Calculated properties

* gas-phase dissociative ionization e⁻ + PbMe2 → PbMe + CH3⁺ + 2 e⁻: ωB97M-V//ωB97X-D3(BJ) (remark: not checked against measurements) thermochemical reaction threshold ΔE(0 K) 11.62 eV
* gas-phase dissociative ionization e⁻ + ZrCp(NH2)3 → Zr(NH2)3⁺ + Cp + 2 e⁻: PBE0-D3(BJ)//ωB97X-D3(BJ) (remark: not checked against measurements) thermochemical reaction threshold ΔE(0 K) 9.71 eV
* reaction CoCl<sub>2</sub>(OH)(g) + e⁻ → CoCl<sub>2</sub>⁻(g) + OH(g): PBE0-D3(BJ)//ωB97X-D3(BJ) (remark: not checked against measurements) thermochemical reaction threshold ΔE(0 K) -0.47 eV
* the gas-phase dissociative ionization e⁻ + tBuCOOH → CH3C(CH2)(CH3)C(O)OH⁺ (rearranged) + H + 2 e⁻, parent molecule: pivalic acid: ωB97M-V//ωB97X-D3(BJ) thermochemical reaction threshold ΔE(0 K) 10.96 eV
* gas-phase ion-pair formation e⁻ + TeH(NEtMe) → Te(NEtMe)⁺ + H⁻ + e⁻: PBE0-D3(BJ)//ωB97X-D3(BJ) (remark: not checked against measurements; a ground state's spin is unsure) thermochemical reaction threshold ΔE(0 K) 9.19 eV
* dissociation of an isolated AsO<sub>2</sub>Br molecule into AsO<sub>2</sub> and Br⁻ upon capture of a free electron: PBE0-D3(BJ)//ωB97X-D3(BJ) (remark: not checked against measurements) thermochemical reaction threshold ΔE(0 K) -1.14 eV
* the gas-phase ion-pair formation e⁻ + SnCl(OH) → SnCl⁺ + OH⁻ + e⁻: ωB97M-V//ωB97X-D3(BJ) (remark: not checked against measurements) thermochemical reaction threshold ΔE(0 K) 9.43 eV
* gas-phase dissociative ionization e⁻ + Sc(OMe)2 → Sc(OMe)⁺ + OCH3 + 2 e⁻: r2SCAN-D4//ωB97X-D3(BJ) (remark: not checked against measurements) thermochemical reaction threshold ΔE(0 K) 10.51 eV
* the gas-phase dissociative ionization e⁻ + MoH2F2 → MoHF2⁺ + H + 2 e⁻: r2SCAN-D4//ωB97X-D3(BJ) (remark: not checked against measurements; a ground state's spin is unsure) thermochemical reaction threshold ΔE(0 K) 11.55 eV
* the gas-phase dissociative ionization e⁻ + SeF5 → SeF4⁺ + F + 2 e⁻: B2GP-PLYP-D3(BJ)//ωB97X-D3(BJ) (remark: not checked against measurements) thermochemical reaction threshold ΔE(0 K) 13.62 eV
* the gas-phase dissociative electron attachment e⁻ + C2HF5 → C2F5 + H⁻, parent molecule: pentafluoroethane: B2GP-PLYP-D3(BJ)//ωB97X-D3(BJ) (remark: not checked against measurements) thermochemical reaction threshold ΔE(0 K) 3.78 eV
* gas-phase dissociative ionization e⁻ + SnMe2(NMe2) → SnMe2 + NMe2⁺ + 2 e⁻: B2GP-PLYP-D3(BJ)//ωB97X-D3(BJ) (remark: not checked against measurements; a ground state's spin is unsure; the ion is taken intact, though it has a lower isomer) thermochemical reaction threshold ΔE(0 K) 10.39 eV
* dissociation of an isolated HfClBr molecule into HfBr and Cl⁻ upon capture of a free electron: B2GP-PLYP-D3(BJ)//ωB97X-D3(BJ) (remark: not checked against measurements; spin-contaminated) thermochemical reaction threshold ΔE(0 K) 1.77 eV
* e + MoO<sub>2</sub>Cl<sub>2</sub>(pyridine) → MoO<sub>2</sub>Cl(pyridine) + Cl⁻ (dissociative attachment, gas phase), py: pyridine: ωB97M-V//ωB97X-D3(BJ) (remark: not checked against measurements) thermochemical reaction threshold ΔE(0 K) -0.42 eV
* gas-phase DEA reaction Mo(O)H<sub>2</sub> + e⁻ → Mo(O)H⁻ + H: B2GP-PLYP-D3(BJ)//ωB97X-D3(BJ) (remark: not checked against measurements; a ground state's spin is unsure) thermochemical reaction threshold ΔE(0 K) 1.84 eV
* gas-phase dissociative electron attachment e⁻ + ZrCl4(PMe3) → ZrCl3(PMe3)⁻ + Cl: PBE0-D3(BJ)//ωB97X-D3(BJ) (remark: not checked against measurements) thermochemical reaction threshold ΔE(0 K) 3.57 eV